Calculated properties

Crystal; Space group; System; Theory; Remark; Result
ZrSiO4 in the amorphous state; -; one N2 molecule, at one cell's bottleneck, in a ring of 2 Zr, 3 Si and 5 O atoms, centred 1.85 Å from the nearest atom of the undisturbed glass, closest contact N to O 2.26 Å; r2SCAN on r2SCAN+rVV10 geometries; "not checked against measurements; a learned potential made the glass"; "ETS − E_gas for permeation (TS: highest point of the easiest path through the glass, gas: free-gas reference state) 3.08 eV; Ea for diffusion (highest transition state on the easiest route through the glass vs. the most stable site) 2.48 eV"
ordered Hf0.5Zr0.5O2; Pc, no. 7; Y(Zr)-H(i) pair, polar orthorhombic phase, Hf and Zr in alternate (001) planes, charge -2, atom: Y with 7 O at 2.22 to 2.44 Å and 1 H at 2.39 Å, part of the defect; r2SCAN ΔSCF; such values missed their lab check, which had only other elements; "Y 3d core-level binding energy shift relative to substitutional Y on the Hf site in charge state -1 0.14 eV; initial-state Y 3d binding-energy shift with respect to the Y_Hf defect with charge -1 0.22 eV; core-hole screening contribution to the Y 3d binding-energy shift with respect to substitutional Y_Hf with charge -1 -0.08 eV"